Crystal; Symmetry; Functional; Result
NaBaNpCl₆; P3̄1c; r²SCAN+rVV10; Np spin moment magnitude (with SOC) 3.56 μ_B
CuAmOTe; P4/nmm; DFT-r2SCAN; "Am spin moment magnitude (with SOC) 5.35 μ_B; net spin magnetic moment including spin–orbit interaction 5.93 μB per formula unit"
Ba₂Cu₂IrO₆; R3̄m; DFT-r2SCAN; Ir spin moment magnitude (with SOC) 0.62 μ_B
CrRhPt; I4mm; DFT-r2SCAN; Cr spin moment magnitude (with SOC) 2.60 μ_B
Sr₃Co₂CmO₈; Cm; r²SCAN+U; "Co spin moment magnitude (with SOC) 1.68 μ_B; size of the spin moment μ_S per curium atom with spin-orbit interaction included 6.21 μ_B; net spin magnetic moment including spin–orbit interaction 9.83 μB per formula unit"
MnTaTe₄; P2/m; r²SCAN+rVV10; "Mn spin moment magnitude (with SOC) 3.92 μ_B; Ta spin moment magnitude (with SOC) 0.32 μ_B; net spin magnetic moment including spin–orbit interaction 4.04 μB per formula unit"
Ba₃IrO₇; P4/mbm; DFT-r2SCAN; "Ir spin moment magnitude (with SOC) 0.40 μ_B; net spin magnetic moment including spin–orbit interaction 0.93 μB per formula unit"
Sc₄Co₃Au; P4/mmm; DFT-r2SCAN; Co spin moment magnitude (with SOC) 1.28 μ_B
FeSbO₄ (iron antimonate); I4̄m2; r²SCAN+U; Fe spin moment magnitude (with SOC) 3.97 μ_B
Cs2Cu2US4; C2/m; r²SCAN+rVV10; U spin moment magnitude (with SOC) 1.79 μ_B
Ni₃Sn₂V(PO₄)₆; R3; r²SCAN+U; "Ni spin moment magnitude (with SOC) 1.71 μ_B; V spin moment magnitude (with SOC) 0.82 μ_B; net spin magnetic moment including spin–orbit interaction 3.00 μB per formula unit"
AgCrHfS₄; Imma; DFT-r2SCAN; Cr spin moment magnitude (with SOC) 2.79 μ_B
NbVIr₂; P4/mmm; DFT-r2SCAN; V spin moment magnitude (with SOC) 0.83 μ_B
Cs2CaPuI6; Fm-3m; r²SCAN+U; "Pu spin moment magnitude (with SOC) 5.50 μ_B; net spin magnetic moment including spin–orbit interaction 5.88 μB per formula unit"
VSbS4; C2/m; r²SCAN+rVV10; V spin moment magnitude (with SOC) 1.48 μ_B
Fe₆CoIr; P4/mmm; DFT-r2SCAN; "Co spin moment magnitude (with SOC) 2.00 μ_B; Ir spin moment magnitude (with SOC) 0.76 μ_B; net spin magnetic moment including spin–orbit interaction 19.23 μB per formula unit"
Hg3ReF6; C2/m; r²SCAN+rVV10; "Re spin moment magnitude (with SOC) 0.87 μ_B; net spin magnetic moment including spin–orbit interaction 1.92 μB per formula unit"
V₂Co₂Pt; P4/mbm; DFT-r2SCAN; Co spin moment magnitude (with SOC) 0.69 μ_B
Ca₂CrWO₆; P1̄; r²SCAN+U; "Cr spin moment magnitude (with SOC) 2.33 μ_B; W spin moment magnitude (with SOC) 0.38 μ_B; net spin magnetic moment including spin–orbit interaction 2.03 μB per formula unit"
CoPt₄; R3̄m; DFT-r2SCAN; Co spin moment magnitude (with SOC) 2.19 μ_B
MnFeIr4Ga2; P4/mmm; DFT-r2SCAN; "Mn spin moment magnitude (with SOC) 3.78 μ_B; Fe spin moment magnitude (with SOC) 3.41 μ_B; Ir spin moment magnitude (with SOC) 0.45 μ_B; net spin magnetic moment including spin–orbit interaction 8.98 μB per formula unit"
BaCeCuTeS₂; Cmcm; r²SCAN+rVV10; Ce spin moment magnitude (with SOC) 1.00 μ_B
TcI2Cl2; Immm; r²SCAN+rVV10; Tc spin moment magnitude (with SOC) 1.64 μ_B
BiMnO4; P2/c; r²SCAN+U; Mn spin moment magnitude (with SOC) 2.58 μ_B
Gd₂RuOsP₂O₂; P4̄m2; DFT-r2SCAN; Gd spin moment magnitude (with SOC) 6.82 μ_B
MnHf₈Te₆; Pmmn; r²SCAN+rVV10; Mn spin moment magnitude (with SOC) 2.81 μ_B
NiIr₄; I4/m; DFT-r2SCAN; "Ni spin moment magnitude (with SOC) 0.57 μ_B; net spin magnetic moment including spin–orbit interaction 0.94 μB per formula unit"
MnRhPdSn; I4̄m2; DFT-r2SCAN; Mn spin moment magnitude (with SOC) 4.11 μ_B
CsEu₂I₅; P2₁/c; r²SCAN+rVV10; "Eu spin moment magnitude (with SOC) 6.93 μ_B; net spin magnetic moment including spin–orbit interaction 13.96 μB per formula unit"
CmSbS; P4/nmm; DFT-r2SCAN; size of the spin moment μ_S per curium atom with spin-orbit interaction included 6.55 μ_B
KNaReCl₆; P3̄1c; r²SCAN+rVV10; Re spin moment magnitude (with SOC) 1.79 μ_B
LiTl₃Mn₂Cl₉; P3̄m1; r²SCAN+U; "Mn spin moment magnitude (with SOC) 4.19 μ_B; net spin magnetic moment including spin–orbit interaction 9.00 μB per formula unit"